Crystal  Space group  Case  Method  Calculated smallest direct gap [eV]
O8 Si1 Zr3  R-3m  on the lattice of Zr3TiO8  PBEsol  2.377